Within PBEsol+U+SOC, the (010) face of DyMoB₄ (Pbam) (d_slab = 11.6 Å) is found to have a N(E) within ~0.2 eV of E_F of 0.273 states/eV per atom, a highest spin moment of any atom of 4.920 μ_B and a maximum on-site orbital magnetic moment (absolute value) of 2.255 μ_B.
Within PBEsol, a (0001) thin film of Ru₂Co₅ (approx. thickness: 14 Å, orientation: {111} (parent cubic basis), substitution: Fe for outermost Ru) is found to have a N(E) within ~0.2 eV of E_F of 1.347 states/eV per atom, a spin polarization ratio near the Fermi energy of -72.69 % and a highest spin moment of any atom of 2.616 μ_B.
Within PBEsol, Co₂Pt₂NiAl (C2/m) is found to have a N(E) within ~0.2 eV of E_F of 1.075 states/eV per atom, a spin polarization ratio near the Fermi energy of -57.28 %, a Hill shear modulus of 89.23 GPa, an isotropic Young's modulus in the Voigt–Reuss–Hill (VRH) scheme of 236.4 GPa, a highest spin moment of any atom of 1.548 μ_B and a VRH Poisson's ratio of 0.325.
Within PBEsol, the (10-10) surface of SrAu6Si (R-3m) (5.8 Å film) (remark: doubtful) is found to have a N(E) within ~0.2 eV of E_F of 0.343 states/eV per atom.
Within PBEsol, La₂CuSn₆ (Amm2) (remark: doubtful) is found to have a N(E) within ~0.2 eV of E_F of 0.217 states/eV per atom.
The (101) face of CaGe₃ (I4/mmm) (d_slab = 12.6 Å) was studied in r²SCAN+rVV10, where its N(E) within ~0.2 eV of E_F equals 0.393 states/eV per atom.
Within HISS, TiV2C2 (Immm) is found to have a N(E) within ~0.2 eV of E_F of 0.287 states/eV per atom.
Within HSE06, the (10-11) surface of IrRhPd (P-3m1) (9.2 Å film) is found to have a N(E) within ~0.2 eV of E_F of 0.911 states/eV per atom.
LaNiRuGe2 (I-4m2) was studied in r²SCAN+rVV10, where its N(E) within ~0.2 eV of E_F equals 0.509 states/eV per atom.
The (101̄0) face of Pd₆Ge₂Sb (P6̄2m) (d_slab = 18.5 Å) was studied in HSE03, where its N(E) within ~0.2 eV of E_F equals 0.175 states/eV per atom.
The (001) face of Ba₆Mg₂In (Fmmm) (d_slab = 9.1 Å) was studied in vdW-DF (remark: doubtful), where its N(E) within ~0.2 eV of E_F equals 0.994 states/eV per atom.
Within r²SCAN, the (100) face of Hf₂Co₂In (P4/mbm) (d_slab = 3.5 Å) is found to have a N(E) within ~0.2 eV of E_F of 0.798 states/eV per atom.